HSE06 predicts that S on Si's site next to interstitial O in diamond cubic Si (Fd-3m) (charge +1, spin 1/2, about C1 symmetry, nucleus: Si with 4 Si at 2.35 to 2.36 Å, 5.75 Å from the atom with the most spin) has a Voronoi spin population of the atom of 0.019 electrons, a PAW-sphere s spin population of the atom of 0.003 electrons and a net p-electron spin within the atom's projector augmented-wave sphere of 0.006 electrons.
r2SCAN on HSE06 geometries predicts that the P_Si-H_i complex in disilicon dinitride oxide (Cmc21) (charge -1, spin 1/2, about C1 symmetry, nucleus: Si with 1 O at 1.62 Å and 3 N at 1.73 to 1.74 Å, 3.11 Å from the atom with the most spin) (remark: this charge is never the stable one) has a Voronoi spin population of the atom of 0.007 electrons.